Calculated properties

PBEsol gives the In_Ge defect (next to 1 Ni, 3 Ru and 5 Ti) in Ti2RuNiGe2 (space group No. 31) (site fraction 1/8) a substitution energy of 2.30 eV.
rev-vdW-DF2 predicts that the Sb_Te defect (3-fold site) in BaYAgTe3 (space group No. 63) (site fraction 1/18) (remark: doubtful: it includes the strain energy of another functional's geometry) has a substitution energy of 1.70 eV.
PBEsol predicts that the Sb_Te defect in stannite Cu2ZnSiTe4 (site fraction 1/16) (remark: doubtful) has a substitution energy of 0.72 eV.
PET-OMAD-S (machine-learned potential) gives the Br_B defect (site 2 of 3) in YB4 (space group No. 127) (site fraction 1/32) a substitution energy of 5.84 eV.
PBEsol gives the In_Cd defect (site 1 of 4) in Cd4Zn3Te7 (space group No. 160) (site fraction 1/12) (remark: doubtful) a substitution energy of 0.89 eV.
r²SCAN+D3(BJ)-ATM+SOC predicts that the As_Sb defect (site 3 of 3) in Ga3PSb2 (space group No. 25) (site fraction 1/8) (remark: doubtful: it includes the strain energy of another functional's geometry) has a substitution energy of -0.35 eV.
r²SCAN+D3(BJ) predicts that the Br_Se defect in Zr3S4Se2 (space group No. 164) (site fraction 1/14) has a substitution energy of -0.34 eV.
LDA predicts that the Bi_Ge defect (site 1 of 5) in Sn4Si4C3Ge5 (space group No. 1) (site fraction 1/10) (remark: doubtful: it includes the strain energy of another functional's geometry) has a substitution energy of 1.67 eV.
PBEsol predicts that the Li_Al defect in beta1-Cu3Al (site fraction 1/8) (remark: doubtful) has a substitution energy of 0.57 eV.
MACE-MPA-0 (machine-learned potential) gives the Ag_Pt defect in ZrMnPt2 (space group No. 139) (site fraction 1/16) a substitution energy of 1.65 eV.
PET-OMAD-S (machine-learned potential) predicts that the La_Sc defect in hexagonal delafossite ScCuO2 (site fraction 1/8) has a substitution energy of 3.21 eV.
MS-PBEl gives the Cd_Sb defect in AmSb (space group No. 166) (site fraction 1/14) (remark: doubtful: it includes the strain energy of another functional's geometry) a substitution energy of 2.00 eV.
r²SCAN+rVV10 predicts that Au substituting for Pt (site 1 of 4) in Pt9Zn2Sn (space group P4/mmm) (1 in 18) has a substitution energy of 0.54 eV.
PET-MAD-S 1.6 (machine-learned potential) gives the Ge_As defect in Pa3As4 (space group No. 220) (site fraction 1/16) a substitution energy of 1.15 eV.
r²SCAN+SOC gives the Sn_In defect (site 2 of 5) in In5AlAs4Sb2 (space group No. 156) (site fraction 1/15) (remark: doubtful: it includes the strain energy of another functional's geometry) a substitution energy of 1.12 eV.
AM05 predicts that Sn substituting for Al in beta-Al2TiO5 (space group Cmcm) (1 in 12) (remark: doubtful: it includes the strain energy of another functional's geometry) has a substitution energy of 5.21 eV.